We ran DD-r2SCAN on a complex of a boron dopant on a silicon site and a boron dopant on a carbon site in beta-SiC (in its lowest form at each charge) (remark: not checked against measurements) and found that its triply degenerate eigenvalue of the elastic dipole tensor (q = 0, > 0 for dilatation of the crystal) is 0.3 eV.

When the cobalt interstitial in Si (in the lowest form on its migration path) is calculated with r2SCAN meta-GGA (remark: this method missed its lab check), the elastic dipole P at charge +1, Fermi level at the valence band maximum, with P_ij = P δ_ij (positive for expansion of the host) is 1.7 eV.

We ran r2SCAN meta-GGA on a substitutional rhenium dopant in Al (remark: the same calculation in PBEsol missed its lab check) and found that its one third of the trace of the isotropic elastic dipole tensor, Tr(P)/3 (positive if the defect expands the lattice) is -3.7 eV.

When a substitutional silicon dopant in Pt is calculated with RPBE (remark: the same calculation in PBEsol missed its lab check), the one third of the trace of the isotropic elastic dipole tensor, Tr(P)/3 (positive if the defect expands the lattice) is -4.3 eV.